Relaxed structures from a DFT study of an extra F atom in amorphous Ta4N

They can include metastable forms, forms that only their symmetry keeps from distorting, and reference structures, such as a clean host or a free molecule. Many lattices were held, and may come from another functional. Learned potentials proposed many of the starting structures, and made any amorphous part.

A cell of the glass with one added F atom (1 F, 20 N and 80 Ta atoms), relaxed in r2SCAN:
101
Lattice="11.1799 0.1747 0.0369 0.1764 11.8456 -0.1034 0.0359 -0.104 11.9278" pbc="T T T"
Ta 8.956 4.374 0.118
Ta 3.511 4.9 0.295
Ta 1.752 7.293 0.251
Ta 4.413 9.582 0.317
Ta 5.019 2.135 0.389
Ta 6.609 11.533 0.649
Ta 7.937 6.729 0.788
Ta 1.969 2.337 0.865
Ta 10.129 9.099 1.129
Ta 8.302 1.771 1.215
Ta 11.243 11.979 1.172
Ta 3.451 0.313 1.558
N 6.067 6.8 1.821
Ta 1.998 9.865 1.771
Ta 10.342 6.188 1.913
Ta 10.804 3.218 1.978
Ta 6.009 4.558 1.952
Ta 6.716 8.875 2.063
N 3.971 5.077 2.447
Ta 4.037 7.369 2.431
Ta 1.839 5.107 2.655
Ta 8.701 11.113 2.684
N 6.578 11.018 2.778
Ta 3.884 2.997 2.929
Ta 4.622 10.252 3.004
N 1.617 3.103 3.078
Ta 6.191 1.406 3.161
Ta 8.461 3.917 3.241
Ta 0.761 7.753 3.159
Ta 1.348 1.091 3.403
Ta 9.08 8.556 3.615
Ta 7.048 6.45 3.741
Ta 9.724 1.426 3.83
N 2.492 6.774 3.9
Ta 0.203 10.497 3.865
Ta 0.089 3.633 4.625
Ta 4.218 5.681 4.713
Ta 9.756 6.176 4.816
Ta 2.818 8.688 4.905
Ta 6.626 10.804 4.917
Ta 6.192 3.66 4.989
Ta 3.249 11.757 5.012
N 7.92 5.01 5.055
N 4.536 10.036 5.075
Ta 5.541 8.17 5.171
Ta 2.688 2.833 5.371
Ta 1.405 6.025 5.626
Ta 7.746 1.426 5.656
Ta 10.919 8.584 5.875
Ta 9.229 10.884 5.921
Ta 0.18 0.9 6.136
N 11.268 10.731 6.093
Ta 8.052 8.393 6.177
Ta 9.154 3.715 6.382
Ta 5.185 1.389 6.466
Ta 6.815 5.899 6.744
Ta 4.49 10.274 7.144
Ta 4.166 4.079 7.159
Ta 3.842 7.176 7.231
Ta 1.724 10.316 7.252
Ta 1.032 3.607 7.426
N 1.128 5.721 7.64
Ta 10.084 6.248 7.607
N 10.579 2.505 7.716
Ta 2.846 1.019 7.818
Ta 7.072 11.117 7.883
N 8.015 7.252 7.951
Ta 7.037 3.493 8.113
Ta 9.078 1.164 8.202
N 4.928 0.248 8.258
Ta 0.952 7.767 8.282
N 9.09 11.011 8.438
Ta 6.135 8.296 8.603
Ta 9.147 8.999 8.686
F 11.251 9.89 8.75
Ta 0.477 1.033 9.023
Ta 4.878 5.581 9.195
Ta 5.047 2.048 9.36
Ta 10.036 3.883 9.361
Ta 1.936 5.644 9.536
Ta 7.797 6.107 9.705
Ta 3.336 8.456 9.733
Ta 2.351 2.943 10.017
N 8.067 4.031 10.039
Ta 5.233 11.025 10.012
N 5.383 8.875 10.441
Ta 7.651 1.904 10.526
N 4.293 3.447 10.733
N 3.482 6.476 10.719
N 0.245 11.577 10.73
Ta 10.278 6.963 10.823
N 9.616 9.164 10.803
Ta 0.558 9.466 10.832
Ta 9.237 11.319 10.799
Ta 2.464 11.544 10.914
Ta 6.245 4.183 11.123
Ta 7.49 8.944 11.18
Ta 10.611 1.97 11.337
N 2.468 9.264 11.569
Ta 5.383 6.932 11.695
Ta 0.622 4.499 11.764

A cell of the glass with one added F atom (1 F, 20 N and 80 Ta atoms), relaxed in r2SCAN:
101
Lattice="11.1799 0.1747 0.0369 0.1764 11.8456 -0.1034 0.0359 -0.104 11.9278" pbc="T T T"
Ta 8.951 4.343 0.06
Ta 3.542 4.925 0.242
Ta 1.791 7.348 0.163
Ta 4.402 9.665 0.235
Ta 4.939 2.103 0.364
Ta 7.976 6.725 0.739
Ta 6.508 11.574 0.751
Ta 1.989 2.408 0.872
Ta 10.171 9.059 1.075
Ta 8.291 1.839 1.308
Ta 11.12 0.229 1.372
Ta 3.392 0.349 1.689
Ta 2.029 9.829 1.73
N 6.096 6.824 1.766
Ta 6.022 4.584 1.895
Ta 10.36 6.21 1.866
Ta 10.809 3.285 1.998
Ta 6.761 8.882 1.98
N 3.991 5.122 2.405
Ta 4.067 7.38 2.367
Ta 1.862 5.137 2.621
Ta 8.718 11.144 2.625
N 6.601 10.985 2.799
Ta 3.886 3.066 2.921
Ta 4.63 10.209 2.962
N 1.613 3.154 3.078
Ta 0.775 7.753 3.124
Ta 6.12 1.399 3.205
Ta 8.441 3.941 3.215
Ta 1.343 1.152 3.427
Ta 9.111 8.573 3.595
Ta 7.055 6.475 3.713
Ta 9.778 1.45 3.848
Ta 0.217 10.48 3.76
N 2.512 6.786 3.867
Ta 0.104 3.666 4.651
Ta 4.243 5.702 4.695
Ta 9.787 6.2 4.76
Ta 2.824 8.64 4.886
Ta 6.611 10.789 4.882
Ta 3.271 11.744 4.946
Ta 6.204 3.68 4.953
N 7.941 5.029 5.02
N 4.516 9.998 5.04
Ta 5.579 8.158 5.221
Ta 2.697 2.819 5.368
Ta 7.757 1.427 5.585
Ta 1.429 6.009 5.613
Ta 9.295 10.91 5.685
Ta 10.971 8.632 5.9
N 0.187 10.549 5.963
Ta 0.189 0.86 6.127
Ta 8.122 8.44 6.178
Ta 9.127 3.713 6.332
Ta 5.175 1.389 6.373
Ta 6.863 5.896 6.726
Ta 4.223 4.062 7.111
Ta 4.468 10.27 7.1
Ta 3.847 7.156 7.214
Ta 1.044 3.54 7.431
Ta 1.593 10.318 7.486
N 1.126 5.663 7.607
Ta 10.115 6.124 7.562
Ta 7.042 11.195 7.581
N 10.612 2.405 7.712
Ta 2.832 0.981 7.772
N 8.104 7.214 7.919
Ta 9.052 1.149 8.05
Ta 7.092 3.412 8.121
N 4.916 0.242 8.169
Ta 0.936 7.764 8.281
Ta 6.182 8.272 8.545
Ta 9.347 8.763 8.743
F 9.17 10.983 8.851
Ta 0.418 0.798 9.062
Ta 4.922 5.56 9.173
Ta 4.98 2.059 9.284
Ta 10.041 3.753 9.316
Ta 1.962 5.63 9.501
Ta 7.83 6.075 9.679
Ta 3.39 8.486 9.682
Ta 5.473 11.049 9.937
Ta 2.341 2.909 10.025
N 8.079 3.921 10.015
N 5.416 8.885 10.396
Ta 7.55 1.656 10.522
Ta 0.567 9.571 10.578
N 4.293 3.477 10.665
N 3.511 6.488 10.666
Ta 10.314 6.95 10.776
N 9.678 9.217 10.819
N 7.364 11.169 10.771
N 0.272 11.631 10.841
Ta 2.542 11.68 10.937
Ta 6.272 4.089 11.092
Ta 7.519 8.991 11.08
Ta 10.674 2.019 11.387
N 2.449 9.361 11.446
Ta 9.321 11.321 11.375
Ta 5.431 6.973 11.627
Ta 0.643 4.519 11.739

A cell of the glass with one added F atom (1 F, 20 N and 80 Ta atoms), relaxed in r2SCAN:
101
Lattice="11.5789 -0.1724 -0.1049 -0.1708 11.8769 -0.0266 -0.1049 -0.0261 11.5156" pbc="T T T"
Ta 4.166 2.652 0.045
Ta 2.824 9.234 0.012
Ta 8.377 9.387 0.084
Ta 4.084 11.694 0.172
Ta 6.753 1.076 0.262
Ta 11.362 5.164 0.305
Ta -0.099 8.633 0.496
Ta 9.466 2.422 0.572
Ta 1.298 2.391 0.917
N 7.825 5.48 0.972
Ta 1.214 11.355 1.117
Ta 6.531 3.778 1.184
Ta 5.41 8.63 1.18
Ta 2.484 6.537 1.359
Ta 9.14 7.036 1.38
N 3.217 2.561 1.899
N 1.212 5.03 1.929
N 3.422 8.555 1.961
Ta 6.666 11.018 2.114
Ta 10.194 9.86 2.268
Ta 6.438 6.269 2.368
Ta 10.914 0.974 2.487
Ta 9.07 4.469 2.535
Ta 5.062 1.595 2.645
Ta 8.025 1.75 2.721
Ta 1.515 8.814 2.841
Ta 3.781 4.364 2.894
Ta 3.534 10.738 2.886
Ta 11.452 6.42 2.967
Ta 0.163 3.732 3.22
N 9.796 7.93 3.212
Ta 7.63 8.697 3.188
Ta 2.276 1.644 3.571
N 5.309 11.587 3.637
Ta 4.124 7.576 3.713
N 5.237 5.755 4.006
Ta 0.549 11.195 4.037
Ta 6.508 3.921 4.263
Ta 9.132 11.419 4.255
N 0.789 5.273 4.489
Ta 8.898 6.559 4.543
N 2.476 11.74 4.619
Ta 5.599 9.8 4.683
Ta 11.119 8.549 4.803
Ta 8.998 2.831 5.01
Ta 6.658 0.742 5.079
Ta 4.324 2.4 5.324
Ta 1.847 6.878 5.343
Ta 11.318 1.573 5.501
Ta 1.953 3.829 5.526
Ta 6.454 6.951 5.496
Ta 2.531 9.781 5.464
Ta 10.788 4.875 5.767
Ta 4.351 5.148 5.826
Ta 8.128 9.481 6.029
F 4.538 0.512 6.075
N 6.452 5.015 6.422
Ta 2.215 0.705 6.644
N 8.189 7.39 6.592
Ta 11.179 10.556 6.62
Ta 8.827 0.467 6.807
Ta 4.369 8.071 6.863
Ta 6.585 2.953 7.107
N 0.868 5.196 7.116
Ta 10.123 7.798 7.26
N 6.679 0.835 7.394
Ta 8.341 5.441 7.387
N 1.653 10.537 7.419
Ta 6.16 10.708 7.436
Ta 1.545 8.442 7.743
Ta 9.452 3.004 7.902
Ta 0.829 3.121 7.905
Ta 2.622 5.721 8.044
Ta 3.75 3.168 8.328
Ta 11.081 0.534 8.428
N 3.381 0.887 8.352
Ta 5.549 5.651 8.369
Ta 7.085 8.089 8.396
N 5.176 9.202 8.563
Ta 11.088 5.222 8.748
Ta 9.058 10.144 8.722
Ta 3.409 10.533 8.707
N -0.075 7.558 8.825
Ta 5.286 0.948 9.175
Ta 8.215 0.833 9.494
Ta 4.208 7.76 9.745
Ta 0.42 10.213 9.681
Ta 6.587 3.376 9.867
Ta 2.033 1.153 9.984
N 8.75 2.785 9.969
Ta 9.64 7.353 9.996
Ta 11.002 2.627 10.131
Ta 1.283 7.076 10.329
Ta 1.919 4.18 10.361
N 10.121 9.472 10.413
Ta 5.947 10.218 10.377
N 2.208 11.028 10.541
Ta 8.79 4.76 10.767
Ta 6.742 6.671 10.883
Ta 4.35 5.294 11.064
Ta 10.316 11.604 11.189

A cell of the glass with one added F atom (1 F, 20 N and 80 Ta atoms), relaxed in r2SCAN:
101
Lattice="11.5789 -0.1724 -0.1049 -0.1708 11.8769 -0.0266 -0.1049 -0.0261 11.5156" pbc="T T T"
Ta 4.148 2.652 0.014
Ta 2.789 9.267 0.038
Ta 8.382 9.403 0.114
Ta 4.07 11.707 0.122
Ta 6.713 1.113 0.24
Ta 11.336 5.183 0.345
Ta -0.116 8.685 0.509
Ta 9.432 2.438 0.567
Ta 1.288 2.345 0.912
N 7.814 5.508 0.994
Ta 1.218 11.38 1.132
Ta 6.512 3.815 1.196
Ta 5.397 8.672 1.205
Ta 2.491 6.58 1.373
Ta 9.144 7.065 1.402
N 3.2 2.596 1.901
N 1.207 5.083 1.949
N 3.412 8.597 1.979
Ta 6.618 11.052 2.126
Ta 10.193 9.891 2.307
Ta 6.435 6.298 2.399
Ta 10.887 0.994 2.51
Ta 9.069 4.505 2.531
Ta 5.038 1.649 2.645
Ta 8.004 1.794 2.712
Ta 3.773 4.404 2.882
Ta 1.502 8.87 2.866
Ta 3.518 10.782 2.894
Ta -0.117 6.636 3.102
Ta 0.17 3.766 3.236
N 9.79 7.967 3.237
Ta 7.619 8.737 3.22
Ta 2.258 1.704 3.581
Ta 4.114 7.602 3.73
N 5.272 11.645 3.685
N 5.221 5.763 4.02
Ta 0.563 11.27 4.078
Ta 6.465 3.909 4.249
Ta 9.092 11.468 4.256
N 0.799 5.311 4.508
Ta 8.9 6.592 4.553
N 2.706 -0.04 4.737
Ta 11.138 8.572 4.817
Ta 5.525 9.857 4.766
Ta 6.687 0.815 5.029
Ta 8.982 2.869 5.008
Ta 4.26 2.354 5.39
Ta 1.872 6.91 5.385
Ta 11.283 1.625 5.531
Ta 1.963 3.866 5.543
Ta 6.438 6.978 5.506
Ta 2.54 9.842 5.497
Ta 10.8 4.905 5.782
Ta 4.351 5.152 5.846
Ta 8.156 9.505 6.017
N 6.453 5.029 6.424
N 4.385 10.175 6.504
N 8.18 7.408 6.59
Ta 11.137 10.553 6.641
Ta 2.006 0.691 6.724
Ta 8.803 0.493 6.829
F 4.159 0.899 6.846
Ta 4.383 8.024 6.926
Ta 6.598 2.986 7.09
N 0.868 5.203 7.145
Ta 10.108 7.8 7.269
N 6.64 0.86 7.358
Ta 8.36 5.444 7.359
N 1.665 10.534 7.465
Ta 6.165 10.731 7.496
Ta 1.472 8.435 7.747
Ta 9.438 3.015 7.917
Ta 0.896 3.114 7.96
Ta 2.622 5.73 8.099
Ta 11.059 0.563 8.445
Ta 5.6 5.666 8.39
Ta 7.087 8.07 8.399
Ta 3.792 3.355 8.496
Ta 11.077 5.229 8.75
N 5.263 9.167 8.685
Ta 9.017 10.171 8.744
Ta 3.442 10.424 8.688
N -0.105 7.553 8.847
Ta 5.173 1.019 9.09
Ta 8.125 0.855 9.473
Ta 0.399 10.251 9.675
Ta 4.197 7.771 9.797
Ta 6.556 3.377 9.874
Ta 2.034 1.168 9.992
N 8.727 2.811 9.971
Ta 9.63 7.37 10.009
Ta 10.976 2.653 10.155
Ta 1.874 4.225 10.442
Ta 1.264 7.1 10.356
N 10.111 9.499 10.424
Ta 5.993 10.278 10.414
N 2.195 11.045 10.522
Ta 8.762 4.8 10.761
Ta 6.739 6.72 10.952
Ta 4.334 5.296 11.08
Ta 10.299 11.651 11.203

A cell of the glass after its guest was taken out (20 N and 80 Ta atoms), relaxed in r2SCAN:
100
Lattice="11.5789 -0.1724 -0.1049 -0.1708 11.8769 -0.0266 -0.1049 -0.0261 11.5156" pbc="T T T"
Ta 4.152 2.651 -0.011
Ta 2.788 9.268 0.036
Ta 8.387 9.427 0.104
Ta 4.073 11.695 0.104
Ta 6.707 1.109 0.22
Ta 11.327 5.202 0.34
Ta -0.103 8.69 0.52
Ta 9.449 2.46 0.596
Ta 1.306 2.37 0.925
N 7.813 5.516 0.998
Ta 6.517 3.814 1.183
Ta 5.387 8.67 1.211
Ta 1.234 11.391 1.154
Ta 2.478 6.575 1.381
Ta 9.156 7.062 1.401
N 3.218 2.58 1.898
N 1.171 5.104 1.954
N 3.401 8.589 1.986
Ta 6.638 11.031 2.098
Ta 10.216 9.912 2.31
Ta 6.448 6.297 2.415
Ta 10.915 1.003 2.531
Ta 9.062 4.502 2.548
Ta 5.05 1.62 2.615
Ta 8.017 1.769 2.69
Ta 3.841 4.401 2.842
Ta 1.504 8.884 2.89
Ta 3.542 10.763 2.874
Ta -0.11 6.646 3.114
Ta 0.16 3.774 3.249
N 9.807 7.967 3.233
Ta 7.653 8.737 3.204
Ta 2.274 1.739 3.601
N 5.284 11.617 3.638
Ta 4.094 7.555 3.721
N 5.221 5.725 4.028
Ta 0.621 11.313 4.106
Ta 6.441 3.835 4.225
Ta 9.149 11.48 4.29
N 0.8 5.305 4.523
Ta 8.907 6.597 4.555
Ta 5.534 9.82 4.731
Ta 11.123 8.612 4.826
N 2.807 0.076 4.851
Ta 6.694 0.779 4.971
Ta 8.949 2.855 5.023
Ta 1.852 6.915 5.399
Ta 4.242 2.225 5.513
Ta 6.432 6.955 5.505
Ta 2.546 9.868 5.497
Ta 11.277 1.631 5.576
Ta 1.96 3.86 5.559
Ta 10.784 4.885 5.794
Ta 4.354 5.105 5.861
Ta 8.13 9.512 6.016
N 6.444 5.022 6.436
N 4.39 10.168 6.454
N 8.173 7.407 6.585
Ta 11.149 10.587 6.649
Ta 2.088 0.724 6.828
Ta 8.759 0.492 6.873
Ta 4.377 8.026 6.915
N 6.279 0.879 7.063
Ta 6.538 2.984 7.074
N 0.855 5.215 7.143
Ta 10.095 7.816 7.27
Ta 8.345 5.445 7.36
N 1.66 10.547 7.469
Ta 6.122 10.738 7.461
Ta 1.482 8.447 7.752
Ta 9.411 3.002 7.927
Ta 0.867 3.136 7.98
Ta 2.61 5.738 8.085
Ta 3.77 3.29 8.418
Ta 5.585 5.66 8.407
Ta 7.083 8.074 8.396
Ta 11.054 0.568 8.462
N 5.251 9.173 8.66
Ta 9.021 10.164 8.743
Ta 3.452 10.464 8.656
Ta 11.062 5.243 8.753
N -0.106 7.572 8.841
Ta 5.166 1.019 8.998
Ta 8.274 0.827 9.621
Ta 0.415 10.248 9.672
Ta 6.569 3.337 9.847
Ta 4.195 7.773 9.792
Ta 2.012 1.175 9.991
N 8.735 2.814 9.984
Ta 9.631 7.377 10.013
Ta 10.984 2.672 10.171
Ta 1.88 4.24 10.437
Ta 1.261 7.11 10.353
N 10.132 9.498 10.425
Ta 5.995 10.273 10.397
N 2.209 11.051 10.509
Ta 8.753 4.805 10.765
Ta 6.736 6.743 10.971
Ta 4.339 5.303 11.093
Ta 10.337 11.632 11.229

A cell of the glass with one added F atom (1 F, 20 N and 80 Ta atoms), relaxed in r2SCAN:
101
Lattice="11.2213 0.068 -0.0303 0.0687 11.5774 -0.05 -0.0259 -0.0504 12.1543" pbc="T T T"
Ta 4.305 9.633 0.148
Ta 4.771 2.266 0.171
N 8.693 0.756 0.319
N 9.611 3.352 0.506
Ta 3.954 5.024 0.624
Ta 6.084 6.953 0.592
Ta 8.47 8.689 0.599
N 6.342 9.171 0.575
N 0.455 11.407 0.681
Ta 8.961 5.468 0.914
Ta 6.941 11.511 1.015
N 2.911 1.647 1.065
Ta 3.146 7.526 1.177
N 6.595 2.115 1.262
Ta 11.168 7.775 1.442
Ta 1.724 9.949 1.629
Ta 11.228 3.969 1.782
Ta 6.314 4.198 1.866
Ta 8.715 2.143 1.981
Ta 3.786 0.098 2.236
Ta 1.07 1.332 2.187
N 9.338 7.235 2.173
N 8.241 10.152 2.228
Ta 10.286 10.863 2.254
Ta 3.235 3.287 2.497
N 1.772 8.092 2.626
Ta 6.003 9.156 2.64
Ta 7.547 6.509 2.928
N 5.867 11.288 2.879
Ta 4.751 6.359 3.149
Ta 1.842 6.009 3.201
Ta 5.829 1.844 3.283
Ta 8.811 8.738 3.739
Ta 10.284 5.898 3.848
Ta 7.894 11.604 3.879
N 6.392 5.129 3.969
Ta 3.343 8.711 3.984
Ta 0.431 8.54 4.136
Ta 10.327 1.799 4.198
Ta 1.711 11.119 4.381
Ta 8.029 3.56 4.465
Ta 1.243 3.747 4.597
N 10.176 3.941 4.583
Ta 3.196 1.717 4.711
Ta 4.909 4.002 4.893
Ta 5.127 11.008 4.857
N 4.741 7.467 5.063
Ta 10.177 10.729 5.269
Ta 6.696 6.898 5.548
N 3.347 10.04 5.621
F 8.135 5.311 5.829
Ta 3.427 6.002 5.779
Ta 7.518 9.573 6.196
Ta 0.855 6.432 6.304
Ta 5.572 1.865 6.412
Ta 9.907 8.124 6.36
Ta 8.478 1.28 6.481
Ta 0.433 1.091 6.689
Ta 10.53 3.716 6.737
Ta 4.601 8.727 6.734
Ta 1.424 9.481 6.66
Ta 3.286 0.067 7.093
Ta 2.614 3.314 7.052
N 8.099 7.536 7.263
Ta 7.523 4.022 7.416
Ta 5.019 4.493 7.828
N 2.056 1.408 8.091
Ta 9.809 10.72 8.053
Ta 6.289 11.125 8.087
Ta 2.943 7.06 8.205
Ta 9.545 5.983 8.328
Ta 6.409 6.978 8.334
N 8.081 0.521 8.526
N 10.47 4.042 8.831
Ta 0.293 8.335 8.786
N 4.829 8.204 8.937
Ta 9.512 2.034 9.041
Ta 0.95 5.464 9.142
Ta 6.633 2.087 9.183
Ta 8.613 8.615 9.214
Ta 1.091 11.427 9.207
Ta 3.794 1.725 9.324
Ta 0.941 2.672 9.322
Ta 3.588 9.868 9.346
Ta 3.285 4.331 9.972
N 10.271 0.112 10.056
Ta 6.306 9.057 10.537
Ta 8.285 11.334 10.516
Ta 7.83 6.243 10.649
Ta 4.266 6.909 10.627
Ta 5.895 4.474 10.696
Ta 5.262 0.023 10.798
Ta 10.208 4.247 10.883
Ta 10.36 7.157 10.912
Ta 1.796 8.42 11.076
Ta 10.755 9.971 11.4
Ta 2.27 0.132 11.711
Ta 10.605 1.434 11.717
Ta 7.774 2.571 11.656
Ta 1.84 2.978 11.959
Ta 1.24 5.614 12.069

A cell of the glass with one added F atom (1 F, 20 N and 80 Ta atoms), relaxed in r2SCAN:
101
Lattice="11.2213 0.068 -0.0303 0.0687 11.5774 -0.05 -0.0259 -0.0504 12.1543" pbc="T T T"
Ta 1.238 5.691 0.027
Ta 4.29 9.679 0.11
Ta 4.778 2.269 0.157
N 8.675 0.788 0.295
N 9.604 3.339 0.567
Ta 3.933 5.08 0.576
Ta 6.052 7.015 0.561
Ta 8.468 8.699 0.606
N 6.34 9.23 0.593
N 0.481 11.415 0.682
Ta 8.959 5.457 0.914
N 2.924 1.656 1.046
Ta 6.929 11.519 0.976
N 6.596 2.13 1.228
Ta 3.141 7.57 1.153
Ta 11.205 7.879 1.447
Ta 1.762 9.99 1.637
Ta 6.25 4.234 1.769
Ta 8.675 2.144 2.001
Ta 11.157 3.839 1.981
N 9.329 7.292 2.086
Ta 3.811 0.127 2.229
Ta 1.117 1.325 2.185
N 8.313 10.168 2.2
Ta 10.381 10.862 2.363
Ta 3.242 3.297 2.46
N 1.792 8.133 2.648
Ta 5.966 9.157 2.656
Ta 7.535 6.552 2.854
N 5.9 11.309 2.858
Ta 4.729 6.413 3.121
Ta 1.888 6.041 3.173
Ta 5.831 1.882 3.267
Ta 10.302 6.021 3.569
Ta 8.816 8.741 3.744
Ta 7.929 11.555 3.799
N 6.298 5.196 3.854
Ta 3.357 8.787 3.967
Ta 7.832 3.723 4.176
Ta 0.43 8.521 4.186
Ta 10.318 1.855 4.262
Ta 1.633 11.163 4.385
Ta 1.367 3.703 4.59
Ta 3.222 1.706 4.692
Ta 5.15 11.054 4.845
Ta 4.86 4.06 4.884
N 4.744 7.495 5.015
Ta 10.168 10.718 5.321
F 10.509 5.182 5.434
Ta 6.755 6.784 5.446
N 3.394 10.052 5.626
N 9.055 3.088 5.656
Ta 3.303 6.111 5.731
Ta 7.443 9.776 6.028
Ta 5.551 1.901 6.441
Ta 0.702 6.489 6.414
Ta 8.439 1.261 6.509
Ta 9.469 8.003 6.469
Ta 1.561 9.387 6.645
Ta 0.53 1.101 6.693
Ta 4.727 8.707 6.692
Ta 10.608 3.627 6.927
N 8.188 6.332 6.894
Ta 7.641 4.196 7.018
Ta 3.324 0.046 7.093
Ta 2.688 3.289 7.07
Ta 5.046 4.638 7.776
N 2.115 1.372 8.123
Ta 9.736 10.693 8.096
Ta 6.278 11.19 8.105
Ta 2.971 7.121 8.182
Ta 6.626 7.021 8.275
N 8.087 0.575 8.539
Ta 9.53 5.826 8.451
Ta 0.186 8.31 8.742
N 4.974 8.257 8.878
N 10.624 4.002 8.974
Ta 9.546 2.054 9.104
Ta 6.715 2.256 9.057
Ta 0.99 5.489 9.189
Ta 1.091 11.376 9.191
Ta 3.901 1.802 9.252
Ta 3.62 9.83 9.314
Ta 1.03 2.614 9.409
Ta 8.674 8.648 9.491
Ta 3.329 4.396 9.933
N 10.266 0.118 10.073
Ta 8.264 11.395 10.508
Ta 4.33 6.951 10.559
Ta 6.315 9.098 10.552
Ta 5.877 4.505 10.707
Ta 7.845 6.258 10.674
Ta 5.245 0.068 10.766
Ta 10.315 4.21 11.005
Ta 10.434 7.132 10.967
Ta 1.808 8.396 11.006
Ta 10.795 9.978 11.393
Ta 7.781 2.62 11.632
Ta 2.274 0.183 11.672
Ta 10.608 1.425 11.767
Ta 1.874 3.034 11.98
